## Al2O3/GaN(0001) interface, Al atom (bonded to 5 O at 1.81 to 1.92 Å; 2.3 Å from the defect's centre; 4.4 Å into the amorphous Al2O3 from the interface at the Ga face (0001) of GaN) at interstitial H (charge +1; 5.3 Å into the amorphous Al2O3 from the interface at the N face (000-1) of GaN) in a stack
PBEsol ΔSCF on HSE06 geometries results
remark: atoms' shifts narrowly missed their lab check; one small model of the interface; the glass has partly ordered; includes a wider rearrangement of the stack; the frozen core made Al's shifts 12% off in test molecules
core-level Al 2p binding-energy shift (relative to the same atom without the defect): 0.13 eV
initial-state part of the Al 2p shift (relative to the same atom without the defect): 0.11 eV
final-state (screening) part of the Al 2p shift (relative to the same atom without the defect): 0.02 eV

## subsurface N interstitial in Mo(111), the most weakly bound atom of an adsorbed layer of 9.7 N atoms/nm² (5 per cell), with the others left on the surface, most stable site up to 2.15 Å deep
BEEF-vdW on rescaled rev-vdW-DF2 geometries results
remark: the same calculation in rev-vdW-DF2 missed its lab check on pure metals; the layer reconstructs the surface, and other reconstructions may be lower; metastable, as a structure with one of the layer's atoms under the surface lies lower
energy relative to N on the surface: 1.03 eV

## 4H-silicon carbide, Ti–O complex (Ti_Si–O_i), 4H polytype, charge +1, spin 1/2, on the quasi-cubic site of Si, about Cs symmetry, nucleus: C with 4 Si at 1.88 to 1.89 Å, 2.9 Å from the atom with the most spin, mean of 2 alike
hybrid DFT (HSE06) results
principal ¹³C hyperfine value (smallest in size): 10.8 MHz
principal ¹³C hyperfine value (middle in size): 11.2 MHz
principal ¹³C hyperfine value (largest in size): 25.0 MHz
core-polarization part of the isotropic ¹³C hyperfine coupling: -4.74 MHz

## reaction Al(C2H5)3* → Al(C2H5)2* + C2H5* on Al-terminated θ-CuAl2(001) precovered with 1.1 iPr-amd per nm², 1.83 nm² cell, iPr-amd: N,N'-diisopropylacetamidinate
harmonic transition-state theory on rev-vdW-DF2 results
remark: this method missed its lab check on clean surfaces' barriers; no saddle was found on the path; may be too fast, as any rise to the separated fragments isn't counted
log10 of the reaction probability per collision from the gas (300 °C, if the layer doesn't block it): 0.0

## gaseous ZrCl2(OMe), name: dichloro(methoxo)zirconium
G0W0@ωB97X-D3(BJ)//ωB97X-D3(BJ) results
remark: not checked against measurements
binding energy of occupied level 13 (counted from the highest, with levels of like energy grouped): 37.2 eV
binding energy of occupied level 14 (counted from the highest, with levels of like energy grouped): 38.1 eV

## non-crystalline In–Ga–Zn oxide with [In]:[Ga]:[Zn] = 2:1:3, O atom (bonded to 1 In, 1 Ga and 2 Zn; 3.24 Å from the defect) at an O vacancy (charge 0; the missing O was bonded to 2 In and 1 Zn; nearest metals In at 1.7 Å, In at 2.2 Å, Zn at 2.4 Å, In at 3.0 Å and In at 3.1 Å)
HSE06 on r2SCAN geometries results
remark: such values missed their lab check; a learned potential made the glass; the sign means little, as η is near 1
quadrupole coupling C_Q of ¹⁷O: -2.14 MHz

## theta-alumina, Hf–Si complex (Hf_Al–Si_Al), charge -1, spin 1/2, on the Al site with 4 O at a mean 1.77 Å and the Al site with 6 O at a mean 1.93 Å, about Cs symmetry, nucleus: Al with 6 O at 1.82 to 2.03 Å, 4.59 Å from the atom with the most spin
hybrid DFT (HSE06) results
remark: the isotropic part lacks core polarization
principal ²⁷Al hyperfine value (smallest in size): 40.1 MHz
principal ²⁷Al hyperfine value (middle in size): 40.3 MHz
principal ²⁷Al hyperfine value (largest in size): 46.0 MHz

## AlN(0001) surface with three F atoms per four surface Al atoms, surface Al atom (bonded to 3 N, and to Cl of the adsorbate; 1.7 Å below the adsorbate-free surface's top heavy atom; one of 3 alike) beside intact adsorbed SiCl4, coverage 1.00 per nm²
HSE06 ΔSCF on r2SCAN+rVV10 geometries results
remark: its lab check passed, but had no case like this; the slab has an unscreened polarization field; the slab's own field lowers the top's lines by roughly 0.55 eV against the substrate's; at best metastable, as a reacted form is lower; a bond of the surface opens
core-level Al 2p3/2 binding-energy shift (relative to the substrate's own line): 0.52 eV

## aluminum fluoride (AlF3), recoil event initiated on the fluorine sublattice, α-AlF3 structure, bonded to 2 Al, 176-atom cell at 0 K, kicked about 3° off [11-20], 39° from pointing at a bonded neighbour, on a line that passes 0.2 Å from the F atom 4.8 Å ahead, one trajectory after a recoil of 22.6 eV
r2SCAN molecular dynamics results
kinetic energy of the struck atom (at 30.58 fs): 2.62 eV
kinetic energy of the struck atom (at 45.57 fs): 0.98 eV
kinetic energy of the struck atom (at 69.64 fs): 0.00 eV
kinetic energy of the struck atom (at 101.99 fs): 0.11 eV
kinetic energy of the struck atom (at 153.45 fs): 0.02 eV
kinetic energy of the struck atom (at 226.74 fs): 0.06 eV

## α-In2Se3-type monolayer AlInTe3 (Te-Al-Te-In-Te, bottom to top), relaxed from a polar start, fourfold metal below and sixfold above
DFT-PBEsol results
remark: not checked against measurements; another form is lower than the polar one
valence band maximum relative to the vacuum above: -5.342 eV
conduction band minimum relative to the vacuum above: -4.757 eV

## ZnSe [F-43m], Se vacancy at the perfect screw dislocation, Burgers vector 1/2⟨110⟩, line along ⟨110⟩, lowest core structure found, one defect per 16.0 Å of line
DFT (r2SCAN) results
remark: not checked against measurements
transition level above the bulk valence band (+2/0, at the core): 0.95 eV
transition level above the bulk valence band (+2/0, in the bulk): 1.04 eV

## amorphous In-Ga-Zn oxide (In:Ga:Zn = 1:2:1), O atom (neighbours Ga at 1.82 Å (which has 4 O), Ga at 1.86 Å (4 O), Zn at 2.05 Å (4 O); 2.8 Å from the defect) at an O vacancy with one H 3.3 Å away (charge -1; as H on metal; the missing O was bonded to 2 Ga and 1 Zn; the metals nearest to the vacant site are In at 1.5 Å, Ga at 1.8 Å, Zn at 2.1 Å, In at 3.2 Å and Ga at 3.3 Å)
HSE06 on r2SCAN geometries results
remark: such values missed their lab check; a learned potential made the glass; metals trap two of the electrons, and in HSE06 such forms are almost never as stable as charge +1
quadrupole coupling C_Q of ¹⁷O: 6.14 MHz
field-gradient asymmetry η: 0.21

## diamond (carbon), substitutional Fe (Fe_C), charge +1, spin 1/2, about D2d symmetry, nucleus: C with 4 C at 1.54 Å, 3.56 Å from the atom with the most spin, mean of 2 alike
hybrid DFT (HSE06) results
principal ¹³C hyperfine value (smallest in size): -0.10 MHz
principal ¹³C hyperfine value (middle in size): -0.18 MHz
principal ¹³C hyperfine value (largest in size): 1.51 MHz
core-polarization part of the isotropic ¹³C hyperfine coupling: -0.03 MHz

## non-crystalline In–Ga–Zn oxide with [In]:[Ga]:[Zn] = 5:1:6, O atom (neighbours In at 2.03 Å (which has 5 O), In at 2.08 Å (3 O), In at 2.09 Å (5 O); 2.55 Å from the defect) at an O vacancy (charge 0; the missing O was bonded to 3 In; nearest metals In at 1.5 Å, In at 2.2 Å, In at 2.6 Å, In at 3.5 Å and Zn at 3.5 Å)
r2SCAN ΔSCF results
remark: not checked against measurements; a learned potential made the glass; includes a lasting rearrangement of the glass
core-level O 1s binding-energy shift (relative to its element's mean in the defect-free film): -0.32 eV

## (101) surface of α-cristobalite SiO2 with 4.9 Q³ silanols per nm², reaction O-SnCl3* + H2O → O-SnCl2(OH)* + HCl (co-reactant's ligand exchange; following O-H* + SnCl4 → O-SnCl3* + HCl; the grafted Sn is bonded to one O of the surface), 1.63 nm² cell
transition-state theory on rev-vdW-DF2//r2SCAN+rVV10 results
remark: r2SCAN+rVV10 missed its lab check on barriers; the products lie above the transition state
log10 of the rate constant of crossing the barrier in s⁻¹ (from the adsorbed state, 400 °C): 6.5

## the reaction RuF* + H* → Ru* + HF* on Al/Ru-terminated RuAl(110)
r2SCAN+rVV10//rev-vdW-DF2 results
remark: the same calculation in rev-vdW-DF2 missed its lab check; the saddle is only one stage's, and another may be higher; DFT didn't follow the whole path; the slab's lower magnetic state isn't used
activation barrier from the separately adsorbed reactants: 1.81 eV